Crystal; Space group; Case; Functional; Remark; Static relative permittivity
monoclinic Cs3KLi2P2; Pm; -; DFT (r2SCAN); -; 14.7
trigonal Sr2CaSe3; P-3m1; -; SOGGA; -; 11.6
monoclinic strontium monoaluminate; P2_1; -; DFT (PBEsol); -; 9.4
monoclinic Y3BiO2S4; Cm; -; DFT (r2SCAN); -; 39.5
orthorhombic MgZn4S3Te2; Imm2; under uniaxial strain of -1% in the [100] direction; DFT (PBEsol); doubtful; 9.9
monoclinic MgAs2O6; C2/m; -; DFT (r2SCAN); -; 20.0
Cu2SiS2Te; Imm2; at 4 GPa; DFT (r2SCAN); doubtful; 10.5
monoclinic Mg4InGaAs2N8; Pm; in the Mg4InGaSb2N8 lattice; DFT (PBEsol); -; 11.4
tetragonal K2CdSnS4; I-4; external pressure of 2 GPa; r2SCAN+D3(BJ)-ATM; -; 10.4
KAlSeTe; I212121; +1.2% uniaxial strain along [010]; DFT (PBEsol); -; 10.0
cubic CsRbMg2Cl6; Fm-3m; -; DFT-LDA; -; 8.5
monoclinic CsAlTe2; C2/c; -; DFT (r2SCAN); -; 8.0